First-principles data

## Al2 Cr1 in I4_1/amd
MACE-MPA-0 (machine-learned potential) results
wavenumber of the lowest-lying optical phonon at the Brillouin zone centre (negative if imaginary): 103.2 cm^-1

## Be1 Li1 N1 in P2_1/c, germanium-on-nitrogen substitution, 1 out of 16
MS0 results
net magnetic moment of the simulation cell (spin only): 1 μ_B
maximum site-projected spin moment: 0.302 μ_B

## Ag1 Au1 Ga2 Se4 in I-4, tin-on-gallium substitution (site 1 of 2), 1 out of 10
DFT (PBEsol) results
calculated gap between the highest occupied and lowest unoccupied levels: 0.000 eV

## Co1 Ni2 Zn1 (11-20) in R-3m, film thickness 3.8 Å
DFT (PBEsol) results
mean distance to the closest neighbouring atom: 2.360 Å
distance between the top and bottom atomic planes of the slab: 2.752 Å
shortest interatomic distance: 2.179 Å

## BaLaCuSe3 in Pnma, Ca substituting for La, 1 in 8
r2SCAN meta-GGA results
substitution energy: 1.73 eV

## As4 Fe4 P3 Sb1 in Cm
MS0 results
calculated electronic band gap: 0.77 eV

## Co3 Ru1 Si8 in Fmmm, neutral silicon antisite on the cobalt site (site 2 of 2), supercell size: 24 atoms
DFT (PBEsol) results
density of states within about 0.4 eV of the Fermi energy: 0.318 states/eV per atom

## Hf1 Rh6 Sb1 in P4/mmm, neutral antimony-site vacancy, 32-atom supercell, referenced to the pure elements
DFT (PBEsol) results
ΔE_f: 3.96 eV

## Ca2 Ir1 Rh3 in R-3m
DFT-LDA results
density of states within about 0.4 eV of the Fermi energy: 1.121 states/eV per atom

## Cu5 Ge1 Pt4 (001) in P-1, film thickness 11.5 Å
r2SCAN meta-GGA results
mean distance to the closest neighbouring atom: 2.478 Å
distance between the top and bottom atomic planes of the slab: 10.21 Å
shortest interatomic distance: 2.380 Å

## YInV2O8 in I-4m2
mBEEF results
calculated largest energy gap near the Fermi level: 3.048 eV
calculated gap between the highest occupied and lowest unoccupied levels: 3.048 eV

## C4 Hf1 Nb1 Ti2 in Cm
r2SCAN meta-GGA results
formation energy: -0.98 eV per atom

## C-type yttrium oxide
HISS results
calculated largest energy gap near the Fermi level: 6.466 eV
calculated gap between the highest occupied and lowest unoccupied levels: 6.466 eV
lab value: band gap 5.6 eV (approximate)

## B1 C2 Cs1 F8 in P2_1/m
HSE06 hybrid DFT results
calculated electronic band gap: 8.24 eV

## Ca2NH (calcium nitride hydride) in R-3m, (11-20) slab, film thickness 7.1 Å
HSE06 hybrid DFT results
distance between the top and bottom atomic planes of the slab: 5.117 Å
shortest interatomic distance: 2.260 Å

## O12 V1 Y6 in R-3
HSE06 hybrid DFT results
density of states within about 0.4 eV of the Fermi energy: 0.186 states/eV per atom
spin polarisation in the vicinity of the Fermi level: -87.99 %
maximum site-projected spin moment: 0.171 μ_B

## ScInGaN3 in C2, neutral Ga-on-In antisite (site 1 of 2), 48-atom cell
r2SCAN meta-GGA results
average outward displacement of the defect's nearest neighbors: -0.079 Å
largest host-atom relaxation distance: 0.142 Å

## Ta6C5N in Amm2
r2SCAN meta-GGA results
average volume per atom: 12.1 Å3/atom

## Pd4 Te1 in Fdd2
r2SCAN meta-GGA results
density of states within about 0.4 eV of the Fermi energy: 0.628 states/eV per atom

## Ba3 P4 Zn2 in C2/m
HSE06 hybrid DFT results
calculated minimum direct band gap: 0.341 eV

## S4 Se3 Te1 Zn8 in Pmm2, neutral zinc-site vacancy (site 4 of 5), supercell size: 32 atoms
r2SCAN meta-GGA results
remark: doubtful: the moment doesn't fit the electron count, so bands are partly filled on this k-mesh
net magnetic moment of the simulation cell (spin only): 1.449 μ_B
maximum site-projected spin moment: 0.309 μ_B

## Ge3 La1 Ni1 in I4mm, silicon-on-germanium substitution (5-fold site), 1 out of 15
DFT-LDA results
density of states within about 0.4 eV of the Fermi energy: 0.280 states/eV per atom

## S3 Se3 Sn2 Ta1 in P3m1
HSE06+D3(BJ) results
density of states within about 0.4 eV of the Fermi energy: 0.171 states/eV per atom

## As1 La1 O1 Rh1 in P4/nmm, neutral arsenic-site vacancy, supercell size: 32 atoms
rMS-RPBEl results
density of states within about 0.4 eV of the Fermi energy: 0.340 states/eV per atom